compound, case, functional, remark, result
amorphous InZnO_x (In/Zn = 5/1), "In atom (bonded to 5 O; 3.98 Å from the defect) at interstitial H (charge -1; as H on metal; nearest metals In at 1.9 Å, In at 1.9 Å, Zn at 2.8 Å, Zn at 2.9 Å and In at 3.1 Å)", DFT-r2SCAN, "not checked against measurements; a learned potential made the glass; usually not the lowest form at this charge; includes a lasting rearrangement of the glass; without the cell's charged background, about 0.2 eV higher per unit of positive charge; with the core hole its sign may differ", initial-state In 1s binding energy relative to the average for indium in the defect-free film -0.29 eV; initial-state indium 1s core-electron binding energy minus that of the same atom without the defect 0.06 eV
"methylated amorphous SiO2 (a model of SiOCH), with 2.8 Si-CH3 and 1.4 OH per nm²", "reaction Ru(tmm)(CO)3 → Ru(tmm)(CO)2* + CO (Ru(tmm)(CO)3 = tricarbonyl(trimethylenemethane)ruthenium) at a full inhibitor layer of butyl(dimethylamino)dimethylsilane (bound by SiMe2(nBu)(NMe2) + H* → SiC6H15* + C2H7N; 0.7 per nm²), 1.45 nm² cell, gas at 10 Pa", transition-state theory on HSE06-D3(BJ)//r2SCAN+rVV10, not checked against measurements; one patch of a glass that a learned potential made; the slab may have a lower form; with estimated vibrations, Arrhenius activation energy for desorption of the gaseous product at 250 °C 0.20 eV; decadic logarithm of the rate constant for release of the gaseous product from the surface in s⁻¹ at 250 °C 12.1
amorphous InGaZnO_x (In/Ga/Zn molar ratio 4/2/3), "O atom (bonded to 4 In at 2.13 to 2.39 Å), defect-free, quenched sample 3", r2SCAN with semicore states, such values missed their lab check; a learned potential made the glass, NQCC C_Q for ¹⁷O 3.17 MHz
O1 Zn1, "N-for-O substitution next to a vacant Zn site, charge +1, spin 1, about C1 symmetry, nucleus: Zn with 3 O at 1.93 to 1.96 Å and 1 N at 2.19 Å, 2.19 Å from the atom with the most spin", PBEsol on HSE06 geometries, -, zinc-67 nuclear quadrupole coupling constant (NQCC) 27.1 MHz; local spin population from Voronoi analysis 0.065 electrons
perovskite superlattice with SrTiO3 and LaAlO3 layered parallel to the (001) plane, "3 and 1 cation planes in turn, stress-free, space group P4bm, pseudocubic axes a ≤ b", r2SCAN+rVV10, not checked against measurements; omits the quantum motion that keeps real SrTiO3 non-polar, average polar displacement of Ti along a 0.000 Å; polar displacement parallel to b averaged over titanium sites 0.000 Å; mean polar off-centring of titanium along the c axis 0.073 Å; P_ion (formal charges) 6.4 μC/cm²
ion-pair production in the gas phase (e + WClBr3 → WBr3⁺ + Cl⁻ + e), -, ωB97M-V//ωB97X-D3(BJ), not checked against measurements; a ground state's spin is unsure, thermodynamic threshold energy at 0 K 8.36 eV
zincblende SiGe, "C interstitial, an ordered alloy, charge +1, spin 1/2, about C2v symmetry, nucleus: Ge with 1 C at 1.88 Å and 2 Si at 2.33 Å, 1.88 Å from the atom with the most spin", PBEsol on HSE06 geometries, "sensitive to the k-mesh; rough, as it's sensitive to the k-mesh; the isotropic part lacks core polarization", isotropic ⁷³Ge hyperfine constant 3.28 MHz; anisotropic ⁷³Ge hyperfine coupling constant b (A∥ = a + 2b) 0.10 MHz
clean (110) facet of W, "reaction [C8H19O3P]* + Mo(CO)6 → [C8H19O3P]Mo(CO)5* + CO at a full inhibitor layer of octylphosphonic acid (bound by OctPO3H2 → PC8H18O3* + ½ H2; 5.4 per nm²), 1.48 nm² cell, gas at 10 Pa", transition-state theory on rev-vdW-DF2//r2SCAN+rVV10, "not checked against measurements; from a constrained structure, not a true saddle; with estimated vibrations", "activation energy of the reaction from the adsorbed state, from the local Arrhenius slope at 250 °C 7.22 eV; log10[k(250 °C)/s⁻¹] for the adsorbed precursor state reacting -59.5; log10 of the reactive sticking coefficient at 250 °C -72.5"